Compound & Space group & Method & Remark & Total magnetic moment per atom [μB/atom] \\
\hline
NiAlO2 & R-3m & r2SCAN meta-GGA & - & 0.0 \\
LiRh2B2 & #70 & r2SCAN meta-GGA & - & 0.0 \\
Na9(N3)I8 & #71 & DFT (PBE) & - & 0.0 \\
CsNbB2O6 & #31 & r2SCAN meta-GGA & - & 0.0 \\
ScRh3B & #194 & r2SCAN meta-GGA & the magnetic order is undecided & 0.0 \\
bismuth iodide & #4 & DFT (PBE) & - & 0.0 \\
Ta2PdH2 & I4/mmm & DFT (PBE) & - & 0.0 \\
mercury(II) fluoride & #62 & r2SCAN meta-GGA & - & 0.0 \\
V4B5C & #63 & DFT (PBE) & - & 0.0 \\
LiYNiSi & #216 & r2SCAN meta-GGA & - & 0.0 \\
YFe2AsF4 & #12 & r²SCAN+U & - & 0.0 \\
Zr2P2SeS & P4mm & r2SCAN meta-GGA & - & 0.0 \\
Ce8Re13B12 & #166 & r2SCAN meta-GGA & - & 0.0 \\
BiZnO2Cl & #99 & r2SCAN meta-GGA & - & 0.0 \\
silver gallium telluride & #115 & r²SCAN+rVV10 & - & 0.0 \\
MnNb4N5 & #166 & r2SCAN meta-GGA & - & 0.0 \\
ferric iodide & #193 & r²SCAN+rVV10 & - & 0.0 \\
NaB2H7 & #5 & r2SCAN meta-GGA & - & 0.0 \\
ThNi3Pt2 & #38 & r2SCAN meta-GGA & - & 0.2 \\
LiSiBO4 & #82 & DFT (PBE) & - & 0.0 \\
Cr2SeS2 & #12 & r2SCAN meta-GGA & - & 0.0 \\
Hf2CuAuGa2 & P-4m2 & DFT (PBE) & - & 0.0 \\
CaUF6 & #11 & r2SCAN meta-GGA & the magnetic order is undecided & 0.0 \\
vacancy-ordered double perovskite cesium tin(IV) bromide & - & r²SCAN+rVV10 & - & 0.0 \\